Computed values

| Crystal | System | Functional | Remark | Stable charge with the Fermi level at the VBM of orthorhombic Hf0.5Zr0.5O2 [e] | Stable charge with the Fermi level at the CBM of orthorhombic Hf0.5Zr0.5O2 [e] |
|---|---|---|---|---|---|
| O vacancy near the interface of orthorhombic Hf0.5Zr0.5O2(100) on amorphous SiO2 | 4.6 Å from interface 2 in a-SiO2, coordinated by 2 Si | hybrid DFT (HSE06) | one site in one model; shallow levels aren't counted | 2 | 0.00 |